Computed values

Task: estimate the r2SCAN+rVV10 result for Hg2GeI6 [C2/m].
Answer: nearest neighbours (Hg–I) 2.75 Å and nearest neighbours (Ge–I) 2.97 Å

Q: What does r2SCAN+rVV10 shifted to the HSE06 gap give for Cs2Sr2BiAs [P4mm]?
A: The computed onset above band gap is 0.47 eV, the onset of direct absorption at 10 per μm is 2.32 eV, the direct absorption at 589 nm is 3.6 per μm and the efficiency of an ideal solar cell 0.5 μm thick by direct absorption is 21.1 %.

Task: estimate the r2SCAN result for CaCoNb2N4 [Cmcm].
Answer: states at the Fermi level 0.10 per eV per atom

Task: estimate the r2SCAN result for CaCo2C2 [I4/mmm].
Answer: states at the Fermi level per eV per atom of its element (Ca 3d) 0.11, states at the Fermi level per eV per atom of its element (Co 3d) 0.28 and states at the Fermi level per eV per atom of its element (C 2p) 0.18

Q: What does r2SCAN give for Fe4Rh [R-3m]?
A: The width of hyperbolic range is 0.00 eV and the mean interband ε2 from 800 to 2500 nm is 34.

Task: estimate the HSE06 result for Ca5Ge2As6 [Pbam].
Answer: computed band gap 0.45 eV

Q: What does r2SCAN give for V2ZnC [R3m]?
A: The shear modulus is 100 GPa, the Young's modulus is 252 GPa, the Poisson ratio is 0.26, the density is 6.30 g/cm³, the hydrostatic bulk modulus is 173 GPa and the universal anisotropy index is 0.07.

Q: What does r2SCAN give for Na3VS4 [P-421c]?
A: The formation energy is -1.25 eV per atom.

Q: What does HSE06 give for Ba2SrOsO6 [I4/m]?
A: The sizes of the largest moments within atomic spheres (Os) is 0.90 μB and the sizes of the largest moments within atomic spheres (O) is 0.12 μB.

Task: estimate the r2SCAN+rVV10 shifted to the HSE06 gap result for RbSb4F13 [I4/m].
Answer: onset of direct absorption at 1 per μm 6.20 eV, computed onset above band gap 0.11 eV, onset of direct absorption at 10 per μm 6.48 eV, direct absorption at 589 nm 0.00 per μm and efficiency of an ideal solar cell 0.5 μm thick by direct absorption 0.0 %

Q: What does r2SCAN+U give for BaMnUO6 [P312]?
A: The electrons per atom (filled shells, Ba 5p) is 5.9, the band centre from the valence band top (filled shells, Ba 5p) is -10.35 eV, the electrons per atom (filled shells, Mn 3d) is 4.8, the band centre from the valence band top (filled shells, Mn 3d) is -3.65 eV, the electrons per atom (filled shells, U 6d) is 1.7 and the band centre from the valence band top (filled shells, U 6d) is -3.38 eV.

Q: What does r2SCAN+rVV10 give for ZrNbSe4 [C2/m]?
A: The resistivity times mean free path along worst axis is 157 ×10⁻¹⁶ Ω m².

Task: estimate the r2SCAN+rVV10 result for TiSiTe [P4/nmm] (remark: metallic, and in good metals electrons carry most of the heat).
Answer: bulk over shear modulus 1.33, longitudinal sound speed 4.44 km/s, transverse sound speed 2.72 km/s, mean sound speed 3.00 km/s, Debye temperature 328 K and minimum lattice thermal conductivity 0.74 W/(m K)

Task: estimate the r2SCAN result for TiNbB4 [I-4m2].
Answer: elastic constant (C11) 560 GPa, elastic constant (C12) 152 GPa, elastic constant (C13) 119 GPa, elastic constant (C33) 670 GPa, elastic constant (C44) 259 GPa and elastic constant (C66) 266 GPa

Q: What does r2SCAN+U give for Rb2Sr2NpO6 [C2/m]?
A: The magnetisation is 0.053 T.

Task: estimate the r2SCAN result for Ba3SrAl8 [R3m].
Answer: width of hyperbolic range 0.00 eV and mean interband ε2 from 800 to 2500 nm 38